compound & symmetry & method & result \\
\hline
C2 Ge1 Ti1 & P3m1, No. 156 & SevenNet-l3i5 (machine-learned potential) & second-order elastic constant C44 41.66 GPa; isotropic Poisson ratio (VRH) 0.349; polycrystalline longitudinal sound velocity 7.328 km s⁻¹; speed of sound (shear waves, polycrystal) 3.526 km s⁻¹; θD from elastic constants 504.8 K \\
Cu2MgSiO4 & P-3m1 & MACE-MPA-0 (machine-learned potential) & second-order elastic constant C44 38.01 GPa \\
MgCu2GeTe4 & I-4 & PET-MAD-S 1.6 (machine-learned potential) & second-order elastic constant C44 26.67 GPa; isotropic Poisson ratio (VRH) 0.327; polycrystalline longitudinal sound velocity 3.707 km s⁻¹; speed of sound (shear waves, polycrystal) 1.880 km s⁻¹; θD from elastic constants 205.5 K \\
Cd5 Hg2 S7 & R3m, No. 160 & Stillinger-Weber (force field) & second-order elastic constant C44 32.86 GPa; isotropic Poisson ratio (VRH) 0.260; polycrystalline longitudinal sound velocity 4.434 km s⁻¹; speed of sound (shear waves, polycrystal) 2.524 km s⁻¹; θD from elastic constants 285.9 K \\